compound & system & theory & remark & standard Gibbs free energy change at 25 °C [kJ/mol] \\
\hline
aqueous conversion of [WO2(C6H5O)(OH)2]⁻ (trigonal bipyramidal, singlet, ligand bound by 1 phenolic O) to [WO3(C6H5O)]⁻ (tetrahedral, singlet, ligand bound by 1 phenolic O) & balanced by liquid water; ligand, in any protonation state: phenolate & LC-ωPBE-D3(BJ)/SMD//B3LYP-D4 with no outer waters & not checked against measurements & -5.5 \\
aqueous conversion of [Ru(NH3)3(H2O)4]⁴⁺ (capped trigonal prismatic, singlet) to [Ru(NH3)3(H2O)3]⁴⁺ (octahedral, triplet) & H₂O(l) used to balance the equation & r²SCAN-D4/SMD//B3LYP-D4 with no outer waters & not checked against measurements & -41.6 \\
the aqueous conversion of [Hf(H2PO4)2(H2O)6]²⁺ (square antiprismatic, singlet, ligand bound by 2 phosphoryl O, protonated at phosphoryl O ×4) to [Hf(H2PO4)2(H2O)5]²⁺ (square antiprismatic, singlet, ligand bound by 3 phosphoryl O, protonated at phosphoryl O ×4) & balanced by liquid water; ligand, in any protonation state: phosphate & ωB97M-V/SMD//B3LYP-D4 with 12 explicit outer waters and a learned potential's vibrations & not checked against measurements; unsure by about 10 kJ/mol & 29.0 \\
aqueous conversion of [MoO(C4H4O6)(OH)(H2O)2] (distorted octahedral, doublet, ligand bound by 1 alcohol O and 1 carboxyl O, protonated at alcohol O and carboxyl O) to [MoO(C4H4O6)(OH)(H2O)] (trigonal bipyramidal, doublet, ligand bound by 1 alcohol O and 1 carboxyl O, protonated at alcohol O and carboxyl O) & balanced by liquid water; ligand, in any protonation state: L-tartrate & r²SCAN-D4/SMD//B3LYP-D4 with no outer waters & not checked against measurements & -9.8 \\